First-principles data

adsorbed MoOCl<sub>4</sub> + adsorbed Si → adsorbed MoOCl<sub>3</sub> + adsorbed SiCl on Si-terminated Mo<sub>5</sub>Si<sub>3</sub>(110) / harmonic transition-state theory on r²SCAN+rVV10//rev-vdW-DF2 (remark: the same calculation in rev-vdW-DF2 missed its lab check on barriers) / log₁₀(k<sub>1</sub>/s⁻¹), forward step, per site with θ = 1 for each adsorbed reactant, T = 200 °C: 1.9 / log₁₀(k<sub>1</sub>/s⁻¹), forward step, per site with θ = 1 for each adsorbed reactant, T = 300 °C: 4.0 / log₁₀(k<sub>1</sub>/s⁻¹), forward step, per site with θ = 1 for each adsorbed reactant, T = 400 °C: 5.4
surface-bound SiH<sub>2</sub>CH<sub>3</sub> on silicon-terminated tetragonal MoSi<sub>2</sub>(112) / rev-vdW-DF2 / net Bader charge of the adsorbate: 0.11 e / ΔΦ<sub>ads</sub> at an area of 1.24 nm² per adsorbate: -0.10 eV / maximum harmonic vibrational wavenumber of the adsorbate: 3020 cm-1
gas-phase dissociation Zn(SMe)2⁻ → Zn(SMe) + SMe⁻ / ωB97M-V//ωB97X-D3(BJ) (remark: not checked against measurements) / ΔE of dissociation at 0 K: 2.08 eV
clean (0001) facet of Ru, reaction OctPO3H2 → C8H18O3P* + H* (by O-H scission; OctPO3H2 = octylphosphonic acid), slab cell with a surface area of 1.57 nm² / r²SCAN+rVV10 (remark: not checked against measurements) / final-state energy with products adsorbed, relative to reactants at infinite separation: -3.31 eV
the reaction CH3CCH* → CH3CC* + H* on Si-terminated C49-TiSi2(021) (axes a < c < b) / rev-vdW-DF2 / stretched C-H bond length in the TS geometry (bond breaking): 1.54 Å / magnitude of the imaginary vibrational wavenumber at the saddle point, slab kept rigid: 968 cm-1 / net atomic Bader charges summed over the adsorbate in the transition state: -2.05 e / ΔZPE‡ (forward): -0.17 eV
clean (110)-oriented NiAl surface, Cl atom (bonded to 2 Ni and Al of the surface) of reacted ClF3 (split into Cl (on Al and Ni) and 3 × F (on Al)), at a coverage of 1.08/nm² / r²SCAN+rVV10 (remark: other products may be lower) / distance from Cl to the nearest surface Ni atom: 2.30 Å / longest Cl–Ni bond length to the surface: 2.38 Å / adsorbate–substrate bond distance d(Cl–Al): 2.34 Å / height above the topmost non-hydrogen atom of the adsorbate-free surface: 1.5 Å
EtCOOH adsorbed on amorphous SiO2 with 4.1 Si-CH3 per nm², not dissociated, surface concentration 0.69E14 cm-2 / r²SCAN+rVV10 (remark: not checked against measurements; one small patch, and a learned potential made the glass; at best metastable, as a reacted form is lower in r2SCAN+rVV10) / adsorption energy E<sub>ads</sub> (negative = exothermic): -0.63 eV
SiCl2N(CH3)2 adsorbed on Si-terminated TaSi2(10-12) / rev-vdW-DF2 / d(N_ads–Si_surf), shortest: 1.94 Å / d(Si_ads–Ta_surf), shortest: 2.61 Å / d<sub>min</sub>(Si_ads-Si_surf): 2.67 Å / d(C–N) in the adsorbate: 1.49 Å / d(N–Si) in the adsorbate: 1.94 Å / longest Si–Cl bond in the adsorbed species: 2.11 Å